Computed values

breakdown of Al(CH3)ClF already adsorbed on Al/Ru-terminated RuAl(110) into AlClF* and CH3* by harmonic transition-state theory on rev-vdW-DF2 (remark: this method missed its lab check on barriers) -> log10(k_f/s⁻¹) at 200 °C 10.6, log10(k_f/s⁻¹) at 300 °C 10.9, log10(k_f/s⁻¹) at 400 °C 11.2, log10 of the site-normalized backward rate constant in s⁻¹ at unit coverages, 300 °C 10.0, log10 of the probability of reaction per surface impingement from the gas at 300 °C 0.0
the reaction MoOCl3* + H* → MoOCl2* + HCl* on Mo(110) precovered with 10.7 H per nm², 1.12 nm² cell by harmonic transition-state theory on RPBE//rev-vdW-DF2 (remark: it may split as it lands; the barrier may be too high, as the path starts above the reactants' lowest state; the path's real top is probably higher; only an estimate, as no saddle converged; may be too fast, as any rise to the separated fragments isn't counted) -> log10 of the forward rate constant in s⁻¹ at 200 °C, per site at unit coverages -1.7, log10 of the forward rate constant in s⁻¹ at 300 °C, per site at unit coverages 1.4, log10 of the forward rate constant in s⁻¹ at 400 °C, per site at unit coverages 3.6
elementary step SiHI* → SiI* + H* on the Si-terminated (210) surface of HfSi (cell with b < c < a) by harmonic transition-state theory on rev-vdW-DF2 (remark: this method missed its lab check on barriers) -> log10(k_f/s⁻¹) at 200 °C 8.4, log10(k_f/s⁻¹) at 300 °C 9.3, log10(k_f/s⁻¹) at 400 °C 9.9, log10 of the site-normalized backward rate constant in s⁻¹ at unit coverages, 300 °C 11.3
NHN(a) → NH(a) + N(a) on the Ir(100) facet by harmonic transition-state theory on RPBE//rev-vdW-DF2 -> log10(k_f/s⁻¹) at 200 °C 8.4, log10(k_f/s⁻¹) at 300 °C 9.2, log10(k_f/s⁻¹) at 400 °C 9.9, log10 of the site-normalized backward rate constant in s⁻¹ at unit coverages, 300 °C 5.0
reaction Cu(cyclo[CCH2CH2CHCHCH2CH2CH])* → Cu* + cyclo[CCH2CH2CHCHCH2CH2CH]* on Al/Cu-terminated θ-CuAl2(101) by harmonic transition-state theory on optB88-vdW//rev-vdW-DF2 (remark: the same calculation in rev-vdW-DF2 missed its lab check on barriers; the saddle has no imaginary mode on a rigid slab; the saddle is mainly another motion than the bond's breaking) -> log10(k_f/s⁻¹) at 200 °C 9.7, log10(k_f/s⁻¹) at 300 °C 10.1, log10(k_f/s⁻¹) at 400 °C 10.3, log10 of the site-normalized backward rate constant in s⁻¹ at unit coverages, 300 °C 8.8
Al(CH3CH(CH2)CH3)2(Cp)* → Al(CH3CH(CH2)CH3)(Cp)* + CH3CH(CH2)CH3* on the Al/Ir-terminated IrAl(110) surface by harmonic transition-state theory on r2SCAN+rVV10//rev-vdW-DF2 (remark: the same calculation in rev-vdW-DF2 missed its lab check on barriers; an adsorbate's ring lies on the surface, and has nearly left its metal) -> log10(k_f/s⁻¹) at 200 °C 9.0, log10(k_f/s⁻¹) at 300 °C 9.7, log10(k_f/s⁻¹) at 400 °C 10.2, log10 of the site-normalized backward rate constant in s⁻¹ at unit coverages, 300 °C 5.8
reaction Al(Me-amd)I* → Al(Me-amd)* + I* on Al/Cu-terminated η2-CuAl(001) (axes b < c < a), Me-amd: N,N'-dimethylacetamidinate by harmonic transition-state theory on optB88-vdW//rev-vdW-DF2 (remark: the same calculation in rev-vdW-DF2 missed its lab check on barriers; the saddle has no imaginary mode on a rigid slab) -> log10(k_f/s⁻¹) at 200 °C 6.8, log10(k_f/s⁻¹) at 300 °C 7.8, log10(k_f/s⁻¹) at 400 °C 8.5, log10 of the site-normalized backward rate constant in s⁻¹ at unit coverages, 300 °C 12.4
decomposition of adsorbed Si(CH3)3 to adsorbed Si(CH3)2 and adsorbed CH3 on the Pt(111) surface by harmonic transition-state theory on RPBE//rev-vdW-DF2 -> log10(k_f/s⁻¹) at 200 °C 6.4, log10(k_f/s⁻¹) at 300 °C 7.4, log10(k_f/s⁻¹) at 400 °C 8.2, log10 of the site-normalized backward rate constant in s⁻¹ at unit coverages, 300 °C 2.4
CHCHCCHO(a) → CHCHCCO(a) + H(a) on the Rh(100) facet by harmonic transition-state theory on r2SCAN+rVV10//rev-vdW-DF2 (remark: the same calculation in rev-vdW-DF2 missed its lab check on barriers) -> log10(k_f/s⁻¹) at 200 °C 5.6, log10(k_f/s⁻¹) at 300 °C 7.0, log10(k_f/s⁻¹) at 400 °C 8.0, log10 of the site-normalized backward rate constant in s⁻¹ at unit coverages, 300 °C 6.7
the reaction CH3CH(CH3)NC(C)NCH(CH3)CH3* → CH3CH(CH3)NCC* + CH3CH(CH3)N* on Co/Si-terminated CoSi2(110) by harmonic transition-state theory on optB88-vdW//rev-vdW-DF2 (remark: the same calculation in rev-vdW-DF2 missed its lab check on barriers) -> log10(k_f/s⁻¹) at 200 °C 6.5, log10(k_f/s⁻¹) at 300 °C 7.7, log10(k_f/s⁻¹) at 400 °C 8.6, log10 of the site-normalized backward rate constant in s⁻¹ at unit coverages, 300 °C 6.2
SiH3SiH2–H bond-breaking step Si2H6* → SiH3SiH2* + H* on Si-terminated t-MoSi2(112) with 9.7 CO nm⁻² preadsorbed, in-plane cell area 1.24 nm² by harmonic transition-state theory on r2SCAN+rVV10//rev-vdW-DF2 (remark: the same calculation in rev-vdW-DF2 missed its lab check on clean surfaces' barriers; the surface itself rearranges; the layer has a lower arrangement that the search missed; the layer rearranges into a higher form than its reference, and a lower one may exist; may include a further rebuilding of the surface; a lower path may have been missed) -> log10(k_f/s⁻¹) at 200 °C -16.4, log10(k_f/s⁻¹) at 300 °C -11.5, log10(k_f/s⁻¹) at 400 °C -8.0
the reaction Al(CH3CH(CH2)CH3)3* → Al(CH3CH(CH2)CH3)2* + CH3CH(CH2)CH3* on Al/Sc-terminated Al3Sc(111) precovered with 2.0 Me-amd per nm², 2.03 nm² cell, Me-amd: N,N'-dimethylacetamidinate by harmonic transition-state theory on optB88-vdW//rev-vdW-DF2 (remark: the same calculation in rev-vdW-DF2 missed its lab check on clean surfaces' barriers; the layer rearranges into a higher form than its reference, and a lower one may exist; may be too fast, as any rise to the separated fragments isn't counted) -> log10(k_f/s⁻¹) at 200 °C 6.8, log10(k_f/s⁻¹) at 300 °C 7.7, log10(k_f/s⁻¹) at 400 °C 8.3, decadic logarithm of the reactive sticking coefficient at 300 °C in the absence of blocking by the layer -3.3
reaction Ni(tmeda)Cl* + AlH(CH3)2Cl* → Ni(tmeda)(CH3)Cl* + AlH(CH3)Cl* on Al-terminated NiAl(100), tmeda: tetramethylethylenediamine by harmonic transition-state theory on optB88-vdW//rev-vdW-DF2 (remark: the same calculation in rev-vdW-DF2 missed its lab check on barriers; a bond is so stretched that an adsorbate may be little more than its pieces; only an estimate, as no saddle converged) -> log10 of the forward rate constant in s⁻¹ at 200 °C, per site at unit coverages 3.1, log10 of the forward rate constant in s⁻¹ at 300 °C, per site at unit coverages 4.7, log10 of the forward rate constant in s⁻¹ at 400 °C, per site at unit coverages 5.9, log10 of the site-normalized backward rate constant in s⁻¹ at unit coverages, 300 °C 9.1
the reaction Al(dmap)(CH3)* → Al(CH3)* + dmap* on Al-terminated Ni2Al3(10-11), dmap: 1-dimethylamino-2-propoxide by harmonic transition-state theory on rev-vdW-DF2 (remark: this method missed its lab check on barriers; DFT didn't follow the whole path) -> log10(k_f/s⁻¹) at 200 °C 2.6, log10(k_f/s⁻¹) at 300 °C 4.4, log10(k_f/s⁻¹) at 400 °C 5.6, log10 of the site-normalized backward rate constant in s⁻¹ at unit coverages, 300 °C 1.9
MoO2I2_ads → MoO2I_ads + I_ads on silicon-terminated Mo5Si3(110) by harmonic transition-state theory on RPBE//rev-vdW-DF2 (remark: close to its periodic image, so may depend on the cell's size; it probably has a faster way to split; no saddle, as the path falls straight to the products) -> log10(k_f/s⁻¹) at 200 °C 8.9, log10(k_f/s⁻¹) at 300 °C 9.4, log10(k_f/s⁻¹) at 400 °C 9.8, log10 of the site-normalized backward rate constant in s⁻¹ at unit coverages, 300 °C 4.1, log10 of the probability of reaction per surface impingement from the gas at 300 °C 0.0
the reaction Ru(C2H5)Cp(CO)2* + O* → Ru(C2H5)Cp(CO)* + CO2* on Ru(10-15) precovered with 5.9 O per nm², 1.69 nm² cell by harmonic transition-state theory on rev-vdW-DF2 (remark: this method missed its lab check on clean surfaces' barriers; the layer rearranges into a higher form than its reference, and a lower one may exist; the barrier may be far too high, as the path may not begin at the reactant's lowest pose; the search may have missed a lower arrangement of the layer; the barrier may be too low, as DFT didn't follow the whole path; DFT didn't follow the whole path; may be too fast, as any rise to the separated fragments isn't counted) -> log10 of the forward rate constant in s⁻¹ at 200 °C, per site at unit coverages -1.3, log10 of the forward rate constant in s⁻¹ at 300 °C, per site at unit coverages 1.2, log10 of the forward rate constant in s⁻¹ at 400 °C, per site at unit coverages 2.9